chalcopyrite ZnSiSb2 by TASK => theoretical Eg^dir − Eg (TASK) 0.16 eV
tetragonal BeSiN2 (P-4m2, tetragonal) by TASK => theoretical Eg^dir − Eg (TASK) 0.14 eV
hexagonal ScC6As (P6_3mc, hexagonal) by TASK => theoretical Eg^dir − Eg (TASK) 0.00 eV
Si (Imma) by TASK => theoretical Eg^dir − Eg (TASK) 0.00 eV
rhombohedral MgHfO2 (R3m, rhombohedral) by TASK => theoretical Eg^dir − Eg (TASK) 1.29 eV
PaNb3O10 (P6/mmm) by TASK => theoretical Eg^dir − Eg (TASK) 0.06 eV
NaLiZnTe2 (P3m1) by TASK => theoretical Eg^dir − Eg (TASK) 0.00 eV
rhombohedral GaIrSe3 (R3m, rhombohedral) by TASK => theoretical Eg^dir − Eg (TASK) 0.49 eV
tetragonal La3TiN4F (I4/mcm, tetragonal) by TASK => theoretical Eg^dir − Eg (TASK) 0.00 eV
rock salt InN (Fm-3m, cubic) by TASK => theoretical Eg^dir − Eg (TASK) 0.86 eV
trigonal Hf3As2Se9 (P31m, trigonal) by TASK => theoretical Eg^dir − Eg (TASK) 0.27 eV
ilmenite-type TiSnO3 (R-3) by TASK => theoretical Eg^dir − Eg (TASK) 0.30 eV
orthorhombic TiSnS3 (Pnma, orthorhombic) by TASK => theoretical Eg^dir − Eg (TASK) 0.04 eV
trigonal ZnSi3As2 (P-3m1, trigonal) by TASK => theoretical Eg^dir − Eg (TASK) 0.00 eV
orthorhombic Ga2S3 (Imm2, orthorhombic) by TASK => theoretical Eg^dir − Eg (TASK) 0.14 eV
tetragonal LiBeP (P4/nmm, tetragonal) by TASK => theoretical Eg^dir − Eg (TASK) 0.46 eV
trigonal Fe2RuS6 (P-3, trigonal) by TASK => theoretical Eg^dir − Eg (TASK) 0.07 eV
monoclinic Be3Al2GeSe4 (C2, monoclinic) by TASK => theoretical Eg^dir − Eg (TASK) 0.25 eV
tetragonal LiAl2AsSe2 (I-4m2, tetragonal) by TASK => theoretical Eg^dir − Eg (TASK) 0.08 eV
monoclinic ordered Hf0.5Zr2.5N4 (P2_1/m, monoclinic) by TASK => theoretical Eg^dir − Eg (TASK) 0.09 eV
hexagonal ordered MgSe0.75S0.25 (P6_3/mmc, hexagonal) by TASK => theoretical Eg^dir − Eg (TASK) 0.00 eV
hexagonal Ga2AlP3 (P6_3mc, hexagonal) by TASK => theoretical Eg^dir − Eg (TASK) 0.15 eV
rhombohedral Y3PN4 (R3m, rhombohedral) by TASK => theoretical Eg^dir − Eg (TASK) 0.59 eV
tetragonal LiBSe2 (I-42d, tetragonal) by TASK => theoretical Eg^dir − Eg (TASK) 0.00 eV
HgZnSiSe4 (I-4) by TASK => theoretical Eg^dir − Eg (TASK) 0.06 eV
AuTaO3 (R3c) by TASK => theoretical Eg^dir − Eg (TASK) 0.41 eV
tetragonal Ag2MgGeO4 (I-4, tetragonal) by TASK => theoretical Eg^dir − Eg (TASK) 0.17 eV
BaZnOS (P63mc) by TASK => theoretical Eg^dir − Eg (TASK) 0.00 eV
ZrSeS2 (P21/m) by TASK => theoretical Eg^dir − Eg (TASK) 0.06 eV
AlSnF5 (P2/c) by TASK => theoretical Eg^dir − Eg (TASK) 0.03 eV
tetragonal BaAu2O2 (I4_1/amd, tetragonal) by TASK => theoretical Eg^dir − Eg (TASK) 0.00 eV
β-In2Se3 by TASK => theoretical Eg^dir − Eg (TASK) 0.45 eV